{"compound": "Br2N2Pb", "space_group": "C2/m", "method": "HSE", "computed minimum direct band gap [eV]": 4.01, "computed fundamental gap including spin–orbit effects [eV]": 3.09, "computed SOC-corrected minimum direct gap [eV]": 3.42}